formula; symmetry; system; functional; result
MnCrHfO7; P-3; -; r2SCAN+U+rVV10; K0 61 GPa
BaPtSi; P213; -; DFT (PBEsol); "density ρ 8.27 g/cc; electronic density of states at the Fermi level N(EF) 0.23 per eV per atom"
Li3Cd28VSe32; P-43m; -; r2SCAN+rVV10; volume 27.7 A^3/atom
Cu2SiSe3; Cc; elements: metals; r2SCAN meta-GGA; lowest formation energy of an AB + BA antisite defect pair 1.56 eV
Ni3Ti-type TiPd3; -; (0001) facet, sites: 2; RPA, on RPBE's structures; "RPA adsorption energy of H -0.60 eV; CO adsorption energy (RPA) -1.03 eV; RPA adsorption energy of H relative to that of CO 0.43 eV"
TiO(NO3)2; Imm2; -; r2SCAN+U+rVV10; volume 14.4 A^3/atom
MgScHfN3; C2/m; neutral V_N; r2SCAN meta-GGA; change in total supercell magnetisation on introducing a vacancy 0.00 Bohr magnetons
K4Bi3SbO12; P-1; (111) facet; r2SCAN meta-GGA; surface formation energy 0.26 J m⁻²